{"formula": "W2N3", "sg": "Cm", "case": "S in dilute solid solution", "xc": "r²SCAN", "E_sol(S_N) [eV]": 0.32, "enthalpy of solution of S substituting for N at the solubility limit [eV]": 1.64, "S_N defect relaxation volume ΔV_rel [Å^3]": 6.2}
{"formula": "YMoN2", "sg": "Pnma", "case": "dilute S solute", "xc": "r²SCAN", "E_sol(S_N) [eV]": -0.16, "enthalpy of solution of S substituting for N at the solubility limit [eV]": 2.05, "S_N defect relaxation volume ΔV_rel [Å^3]": 11.0}